AuGeTe [Pmn21], (010) surface by DFT (r2SCAN) => molecular H2O adsorption energy (DFT, r2SCAN) -0.12 eV
ordered PrTe0.5S0.5 [R3m, No. 160], (01-12) slab by DFT (r2SCAN) (remark: on the Pr side of (01−12), with the saddle 0.14 eV below the gas) => ΔE‡_diss from H2(g) (r²SCAN) 0 eV